HSE06 predicts that neutral Va_Al in a sheet of CoAlCl6 (32-atom supercell) (remark: doubtful: the cells may be in different spin or electronic states, so their differences needn't come from the stated change) has a calculated widest gap near the Fermi level of 1.234 eV, a net spin moment of the cell of 7 μB and a largest spin moment on one atom of 3.053 μB. r2SCAN gives Al_B in Ca2IrB (R3m) (1/13 substitution) a density of states within about 0.4 eV of the Fermi level of 0.537 states/eV per atom.